Calculated properties

| Compound | Symmetry | Method | Longitudinal wave velocity of the polycrystalline aggregate [km s⁻¹] | Speed of sound (shear waves, polycrystal) [km s⁻¹] | θD^el [K] |
|---|---|---|---|---|---|
| LiVOsGe | F-43m, cubic | PET-MAD-S 1.6 (machine-learned potential) | 5.173 | 2.653 | 374.9 |
| Cu3Ga2 | C2/m, monoclinic | PBEsol | 4.613 | 2.175 | 312.3 |
| CuInAlGa3O8 | R3m | PBEsol | 6.483 | 3.131 | 476.5 |
| NbWTiC3 | Cm, monoclinic | PBEsol | 7.141 | 3.881 | 584.6 |
| TiMnRhSn | F-43m, cubic | PBEsol | 5.976 | 3.218 | 439.2 |
| Sr2Ca2Cd2As2SbP | Cm, monoclinic | PBEsol | 4.021 | 2.335 | 258.3 |
| InGaAl2P2Sb2 | Pm, monoclinic | PET-MAD-S 1.6 (machine-learned potential) | 4.820 | 2.691 | 301.5 |
| TiRh7 | Fm-3m, cubic | PET-MAD-S 1.6 (machine-learned potential) | 5.989 | 3.435 | 473.5 |